| Crystal | Method | Shortest bond from adsorbate Br to surface Sc [Å] | Shortest bond from adsorbate Br to surface Al [Å] |
|---|---|---|---|
| atomic Br adsorbed on Al/Sc-terminated Al3Sc(111) | rev-vdW-DF2 | 2.66 | 2.80 |